Computed values

gaseous AlMe(NiPr2)⁺, singlet, cation of: (diisopropylamido)(methyl)aluminium by ωB97X-D3(BJ) => Hirshfeld charge on Al 0.73 e, total Hirshfeld charge of the methyl group -0.01 e, Hirshfeld charge on the diisopropylamido ligand 0.28 e
gaseous AlMe(NHMe), name: methyl(methylamido)aluminium by ωB97X-D3(BJ) => Hirshfeld charge on Al 0.37 e, total Hirshfeld charge of the methyl group -0.18 e, Hirshfeld charge on the methylamido ligand -0.19 e, Hirshfeld N_α − N_β for the Al atom 0.81, integrated Hirshfeld spin density on the methyl group 0.13, Hirshfeld spin population on the methylamido ligand 0.07
gaseous AlMe2(SiCl3), name: dimethyl(trichlorosilyl)aluminium by ωB97X-D3(BJ) => Hirshfeld charge on Al 0.52 e, Hirshfeld charge q(CH3) of each methyl ligand -0.16 e, Hirshfeld charge on the trichlorosilyl ligand -0.20 e
gaseous AlCl2(OSiMe3)⁺, doublet, cation of: dichloro(trimethylsiloxo)aluminium by ωB97X-D3(BJ) => Hirshfeld charge on Al 0.66 e, min. signed Hirshfeld charge on one Cl atom -0.15 e, most positive Cl net atomic charge by Hirshfeld partitioning -0.13 e, Hirshfeld charge on the trimethylsiloxo ligand 0.62 e, Hirshfeld N_α − N_β for the Al atom 0.00, spin population (Hirshfeld) of each chlorine atom 0.00
gaseous AlF3(SMe2)⁻, doublet, in loosely held pieces, anion of: (dimethyl sulfide)trifluoroaluminium by ωB97X-D3(BJ) => Hirshfeld charge on Al 0.47 e, Hirshfeld net atomic charge on each fluorine -0.35 e, Hirshfeld N_α − N_β for the Al atom 0.01, spin population (Hirshfeld) of each fluorine atom 0.00
gaseous AlOF2⁻, singlet, anion of: difluorooxoaluminium by ωB97X-D3(BJ) => Hirshfeld charge on Al 0.51 e, Hirshfeld charge on O -0.76 e, Hirshfeld net atomic charge on each fluorine -0.38 e
gaseous Al(EtCp), name: (ethylcyclopentadienyl)aluminium by ωB97X-D3(BJ) => Hirshfeld charge on Al 0.07 e, net Hirshfeld charge on the ethylcyclopentadienyl (EtCp) ligand -0.07 e
gaseous AlMe(SMe), name: (methanethiolato)(methyl)aluminium by ωB97X-D3(BJ) => Hirshfeld charge on Al 0.34 e, total Hirshfeld charge of the methyl group -0.17 e, Hirshfeld charge on the methanethiolato ligand -0.17 e, Hirshfeld N_α − N_β for the Al atom 0.75, integrated Hirshfeld spin density on the methyl group 0.12, Hirshfeld spin population on the methanethiolato ligand 0.13
gaseous AlCl2(OH2), name: aquadichloroaluminium by ωB97X-D3(BJ) => Hirshfeld charge on Al 0.28 e, Hirshfeld net atomic charge on each chlorine -0.27 e, Hirshfeld charge on the aqua ligand 0.26 e, Hirshfeld N_α − N_β for the Al atom 0.79, spin population (Hirshfeld) of each chlorine atom 0.08, Hirshfeld spin population on the aqua ligand 0.04
gaseous AlMe(NiPr2)⁻, singlet, anion of: (diisopropylamido)(methyl)aluminium by ωB97X-D3(BJ) => Hirshfeld charge on Al -0.15 e, total Hirshfeld charge of the methyl group -0.38 e, Hirshfeld charge on the diisopropylamido ligand -0.47 e
gaseous AlCl2(dmae)⁺, doublet, cation of: dichloro(2-dimethylaminoethoxo)aluminium by ωB97X-D3(BJ) => Hirshfeld charge on Al 0.49 e, Hirshfeld net atomic charge on each chlorine -0.14 e, Hirshfeld charge on the 2-dimethylaminoethoxo ligand 0.79 e, Hirshfeld N_α − N_β for the Al atom 0.01, lowest Hirshfeld atomic spin density among the Cl atoms 0.01, maximum Hirshfeld net spin (α − β) at any one chlorine centre 0.05